Simulation summary

| Compound | Symmetry | Method | Theoretical E_g [eV] |
|---|---|---|---|
| AsLaPdRhSb | P4/nmm | PBEsol | 0.00 |